| Compound | Case | Functional | Remark | Result |
|---|---|---|---|---|
| a free-standing (001) film of 6 cation layers cut from polar orthorhombic (Pca21) Hf0.5Zr0.5O2 | polar axis c, Hf and Zr in alternate planes, with 1 × (O replaced by N on the positive face and O replaced by F on the negative face) per 26 Å² cell | PBEsol on r2SCAN+rVV10 geometries | not checked against measurements | surface energy (mean of both faces, relative to the crystal and free HF and NH3 and H2O at 0 K) 2.1 J/m2; energy relative to the bulk monoclinic (P21/c) phase and free HF and NH3 and H2O at 0 K 637.5 meV per cation; bulk energy difference ΔE, parent phase minus monoclinic (P21/c) phase 55.8 meV per cation; vacuum level offset ΔE_vac (positive polar face minus negative polar face) 0.36 eV |
| antipolar Pbca HfO2 (001) slab in vacuum (6 cation layers) | bare slab, lateral cell dimensions optimized, areas based on the original cut, indices in the 10.0 × 5.2 × 5.0 Å basis | r2SCAN on r2SCAN+rVV10 geometries | not checked against measurements | surface energy (mean of both faces) 1.9 J/m2; energy with respect to the bulk monoclinic (P21/c) phase 563.2 meV per cation; bulk energy difference ΔE, parent phase minus monoclinic (P21/c) phase 44.1 meV per cation; absolute vacuum-level difference between the two surfaces 0.00 eV |
| unsupported 8-cation-layer ZrO2 (101) slab cleaved from the tetragonal P42/nmc phase | Miller indices referred to a 3.6 × 3.6 × 5.2 Å cell, 4 H2O adsorbed per 45 Å² surface cell on each side | r2SCAN+rVV10 | this method missed its lab check | surface energy (mean of both faces, relative to the crystal and free H2O at 0 K) -0.3 J/m2; integral adsorption energy per H2O, starting from the uncovered film (negative for exothermic uptake) -1.245 eV |